First-principles data

Q: What does HSE06-D3(BJ)//r²SCAN+rVV10 give for HfCl4 adsorbed on a full inhibitor layer of aniline (bound by aniline + OH* → C6H6N* + H2O; 3.3 per nm²) on hydroxylated h-La2O3(0001) with 10.0 OH nm⁻² (1.20 nm² supercell) (remark: not checked against measurements; the slab has a lower form; the surface has many forms, and lower ones may exist)?
A: The molecular adsorption energy (negative if bound) is -0.85 eV.